Simulation summary

crystal	symmetry	system	theory	remark	¹³C isotropic hyperfine parameter a$_{iso}$ [MHz]	¹³C anisotropic hyperfine parameter b (A∥ = a + 2b) [MHz]	net spin within the atom's Voronoi cell [electrons]
4H-SiC	P63mc	Mg on Si's site, 4H polytype, charge -1, spin 1/2, on the quasi-cubic site of Si, about Cs symmetry, nucleus: C with 3 Si at 1.82 to 1.83 Å and 1 Mg at 2.08 Å, 3.45 Å from the atom with the most spin, mean of 2 alike	PBEsol on HSE06 geometries	a mean over unlike nuclei or directions	4.71	7.72	0.079
diamond (carbon)	-	substitutional F impurity, charge -1, spin 1, about C3v symmetry, nucleus: C with 4 C at 1.52 to 1.55 Å, 2.33 Å from the atom with the most spin, mean of 3 alike	PBEsol on HSE06 geometries	-	18.8	1.84	0.032
α-quartz silica	P3$_2$21	C on the O site neighboring Mg on the Si site, charge 0, spin 1, about C1 symmetry, nucleus: C with 1 O at 1.35 Å and 1 Si at 1.84 Å, part of the defect and with the most spin	DD-PBE0 on HSE06 geometries	the ground state is unsure	209	-39.6	1.597
α-Al2O3	R-3c	C on Al's site next to a vacancy of Al, charge +2, spin 2, about C1 symmetry, nucleus: C with 3 O at 1.28 to 1.29 Å, part of the defect, 6.49 Å from the atom with the most spin	DD-PBE0 on HSE06 geometries	the ground state is unsure	0.02	0.24	0.000
monoclinic gallium oxide	-	C on the O site neighboring F on the O site, charge 0, spin 1/2, on the O site with 3 Ga at a mean 1.91 Å and the O site with 3 Ga at a mean 1.87 Å, about C1 symmetry, nucleus: C with 3 Ga at 1.87 to 1.89 Å, part of the defect and with the most spin	DD-PBE0 on HSE06 geometries	this charge is never the stable one	80.3	70.5	0.816